First-principles data

BiCdO$_{2}$Cl (P2$_{1}$/m, no. 11); r²SCAN+D4, averaged at 300 K; average hole effective mass 2.96 mₑ
Hg$_{2}$SeBr$_{2}$ (I$\bar{4}$m2, no. 119); a calculation of effective masses (r²SCAN on HSE06+D3's structure, without spin-orbit coupling); average hole effective mass 0.86 mₑ; DOS effective mass of electrons m$_{de}$ 0.14 mₑ; electron effective mass in the lightest direction 0.13 mₑ; m*$_{e}$ along the heaviest axis 0.19 mₑ; interband spacing to the next-higher band at the electron band edge 2.87 eV; m*$_{DOS}$,h 1.68 mₑ
TlPb2Nb3O10 (Pmc21); r²SCAN, averaged at 300 K; average hole effective mass 0.85 mₑ
GaSnSbO$_{6}$ (Cm, no. 8); a calculation of effective masses (r²SCAN on HSE06's structure, without spin-orbit coupling); average hole effective mass 3.84 mₑ; DOS effective mass of electrons m$_{de}$ 0.28 mₑ; electron effective mass in the lightest direction 0.25 mₑ; m*$_{e}$ along the heaviest axis 0.33 mₑ; interband spacing to the next-higher band at the electron band edge 3.37 eV; m*$_{DOS}$,h 6.11 mₑ
CdSbAsO6 (P312); r²SCAN, averaged at 300 K; average hole effective mass 4.47 mₑ
KNbN$_{2}$ (Pbca, no. 61); a calculation of effective masses (r²SCAN on HSE06's structure, without spin-orbit coupling); average hole effective mass 2.58 mₑ; smallest principal effective mass of holes 2.17 mₑ; highest hole effective mass in any crystal direction 3.87 mₑ; m*$_{DOS}$,h 4.27 mₑ; vertical energy spacing from the valence band edge to the next band below 0.03 eV; closest approach in energy of the top valence band to the next lower band around the VBM 0.00 eV
Li$_{2}$PbO$_{3}$ (C2/c, no. 15); r²SCAN, averaged at 300 K; average hole effective mass 1.73 mₑ
NaMgSb (Pnma, no. 62); r²SCAN+rVV10, averaged at 300 K; average hole effective mass 0.59 mₑ
SrSiN2 (R-3m); r²SCAN, averaged at 300 K; average hole effective mass 0.46 mₑ
β-SbO$_{2}$; r²SCAN, averaged at 300 K; average hole effective mass 1.87 mₑ
InAl4P5 (I-4); r²SCAN+rVV10, averaged at 300 K; average hole effective mass 0.61 mₑ
SrZrN$_{2}$ (R$\bar{3}$m, no. 166); r²SCAN, averaged at 300 K; average hole effective mass 0.54 mₑ